{"formula": "h-BN", "sg": "P63/mmc", "case": "vacancy of N, at the measured lattice, charge -1", "xc": "r2SCAN", "remark": "such values missed their lab check, which had only other elements", "B 1s EB(defective) − EB(pristine) in the initial-state picture for an atom 1.1 Å from the defect centre [eV]": -0.62, "B 1s EB(defective) − EB(pristine) in the initial-state picture for an atom 1.3 Å from the defect centre [eV]": -0.73, "B 1s EB(defective) − EB(pristine) in the initial-state picture for an atom 1.4 Å from the defect centre [eV]": -0.71, "B 1s EB(defective) − EB(pristine) in the initial-state picture for an atom 2.8 Å from the defect centre [eV]": -1.01, "average change in boron 1s binding energy from its perfect-crystal value for 2 atoms 2.9 Å from the defect center (initial-state approximation) [eV]": -1.41, "average change in boron 1s binding energy from its perfect-crystal value for 2 atoms 3.3 Å from the defect center (initial-state approximation) [eV]": -0.65}